1. MgZnO2 in space group Pmc2₁ doped to 1.3×10²¹ cm⁻³ with Nb on the Mg sublattice (6.25% of sites), ordered alloy, periodic array of neutral dopants, at the undoped r2SCAN lattice, no spin-orbit coupling: LAK on r2SCAN geometries (remark: not checked against measurements) mean energy of the second-lowest majority-spin Nb d level in the conduction band relative to the VBM 5.33 eV, onset of the second-lowest majority-spin Nb d-derived conduction-band level above the VBM 5.11 eV, E_top of the second-lowest majority-spin Nb d conduction-band level − E_VBM 6.05 eV, occupied fraction of the second-lowest majority-spin Nb d-like level in the CB 0.0 %, on-site Nb contribution to the second-lowest majority-channel Nb d state in the conduction band 60 %